crystal, space group, method, result
Ba₃CeS₇, Imm2, Boltzmann equation in r2SCAN+rVV10, "ratio of coherence conductivity κ_c to total lattice thermal conductivity κ_L at 300 K (BTE with the r2SCAN functional) 4.81 %; ratio of maximum to minimum directional lattice thermal conductivity at 300 K from the Boltzmann transport equation with the r2SCAN functional 1.43; smallest eigenvalue of the κ_L tensor at 300 K (r2SCAN-BTE) 1.87 W/mK; average frequency-normalised phonon linewidth at 300 K (Boltzmann transport, r2SCAN) 1.88 %; average lattice thermal conductivity at 300 K from the Boltzmann transport equation with r2SCAN 2.33 W/mK"
CsGaS₂-mC16, -, Boltzmann equation in r2SCAN, "ratio of coherence conductivity κ_c to total lattice thermal conductivity κ_L at 300 K (BTE with the r2SCAN functional) 6.00 %; ratio of maximum to minimum directional lattice thermal conductivity at 300 K from the Boltzmann transport equation with the r2SCAN functional 7.68; smallest eigenvalue of the κ_L tensor at 300 K (r2SCAN-BTE) 0.46 W/mK; average frequency-normalised phonon linewidth at 300 K (Boltzmann transport, r2SCAN) 4.70 %; average κ_L (r2SCAN, 300 K) 1.5 W/mK"
Li₂GeO₃ (lithium metagermanate), Cmc2₁, Boltzmann equation in r2SCAN, "ratio of coherence conductivity κ_c to total lattice thermal conductivity κ_L at 300 K (BTE with the r2SCAN functional) 2.65 %; ratio of maximum to minimum directional lattice thermal conductivity at 300 K from the Boltzmann transport equation with the r2SCAN functional 1.74; smallest eigenvalue of the κ_L tensor at 300 K (r2SCAN-BTE) 9.86 W/mK; average frequency-normalised phonon linewidth at 300 K (Boltzmann transport, r2SCAN) 1.45 %; average κ_L (r2SCAN, 300 K) 13.04 W/mK"
LiSnP, R3̄m, Boltzmann equation in r2SCAN, ratio of coherence conductivity κ_c to total lattice thermal conductivity κ_L at 300 K (BTE with the r2SCAN functional) 3.56 %; r2SCAN+vdW average phonon linewidth-to-frequency ratio at 300 K 2.6 %
Cd₂ZnTe₂Se, Cmc2₁, Boltzmann equation in r2SCAN+rVV10, "ratio of coherence conductivity κ_c to total lattice thermal conductivity κ_L at 300 K (BTE with the r2SCAN functional) 2.98 %; ratio of maximum to minimum directional lattice thermal conductivity at 300 K from the Boltzmann transport equation with the r2SCAN functional 1.14; smallest eigenvalue of the κ_L tensor at 300 K (r2SCAN-BTE) 3.29 W/mK; average frequency-normalised phonon linewidth at 300 K (Boltzmann transport, r2SCAN) 2.15 %; average lattice thermal conductivity at 300 K from the Boltzmann transport equation with r2SCAN 3.51 W/mK"
Cu₂FeSnSe₄ (copper iron tin selenide), I4̄2m, Boltzmann equation in r2SCAN, ratio of coherence conductivity κ_c to total lattice thermal conductivity κ_L at 300 K (BTE with the r2SCAN functional) 1.76 %; mean relative phonon linewidth at 300 K (r2SCAN) 2.2 %
SrZn₂N₂, P3̄m1, Boltzmann equation in r2SCAN, "ratio of coherence conductivity κ_c to total lattice thermal conductivity κ_L at 300 K (BTE with the r2SCAN functional) 2.78 %; ratio of maximum to minimum directional lattice thermal conductivity at 300 K from the Boltzmann transport equation with the r2SCAN functional 1.06; smallest eigenvalue of the κ_L tensor at 300 K (r2SCAN-BTE) 8.40 W/mK; average frequency-normalised phonon linewidth at 300 K (Boltzmann transport, r2SCAN) 3.22 %; average lattice thermal conductivity at 300 K from the Boltzmann transport equation with r2SCAN 8.58 W/mK; mean phonon thermal conductivity κ_ph at 300 K and 20 nm grain size calculated with the r2SCAN functional 3.88 W/mK"
Pb₂PtO₆, Pnnm, Boltzmann equation in r2SCAN, ratio of coherence conductivity κ_c to total lattice thermal conductivity κ_L at 300 K (BTE with the r2SCAN functional) 1.76 %; κ_ph anisotropy (most conductive over least conductive direction) at T = 300 K in r2SCAN 2.63; smallest principal value of the lattice thermal conductivity tensor at 300 K calculated with the r²SCAN functional 5.69 W/mK; mean relative phonon linewidth at 300 K (r2SCAN) 2.0 %; average lattice thermal conductivity at 300 K from the Boltzmann transport equation with r2SCAN 9.75 W/mK